Calculated properties

[HISS] VMo₃(110) slab in #225, 4.4 Å thick (remark: doubtful: it includes the strain energy of another functional's geometry): surface formation energy = 3.4 J/m^2
[PET-OMat-S (machine-learned potential)] Zr₅RuFe₄(101) slab in #123, 9.3 Å thick: surface formation energy = 2.2 J/m^2
[MACE-MPA-0 (machine-learned potential)] TaMo6 in R-3m, (10-11) surface, 7.6 Å film: surface formation energy = 3.2 J/m^2
[MEAM (force field)] CoCu₂(001) slab in #139, 11.0 Å thick: surface formation energy = 1.4 J/m^2
[LDA] CdZn₄Se₂Te₃(112̄0) slab in #160, 4.2 Å thick (remark: doubtful: it includes the strain energy of another functional's geometry): surface formation energy = 0.3 J/m^2
[HSE06] V-phase Sc₂AlSi₂(100) slab, 9.8 Å thick (remark: doubtful: it includes the strain energy of another functional's geometry): surface formation energy = 1.6 J/m^2
[r2SCAN] ScFe4P2 in P42/mnm, (001) surface, 3.5 Å film: surface formation energy = 2.0 J/m^2
[r²SCAN+D3(BJ)-ATM] Rh₅Zn(101) slab in #123, 13.1 Å thick: surface formation energy = 2.6 J/m^2
[vdW-DF3-opt1] IrBiP(010) slab in #14, 9.4 Å thick (remark: doubtful: it includes the strain energy of another functional's geometry): surface formation energy = 1.3 J/m^2
[WC] TaRuAu(110) slab in #107, 11.7 Å thick (remark: doubtful: it includes the strain energy of another functional's geometry): surface formation energy = 2.1 J/m^2
[HSE06] NiAg₂Cu₄(100) slab in #107, 5.5 Å thick (remark: doubtful: it includes the strain energy of another functional's geometry): surface formation energy = 1.3 J/m^2
[r2SCAN] MgCu2Zn4 in R-3m, (0001) surface, 12.4 Å film: surface formation energy = 1.1 J/m^2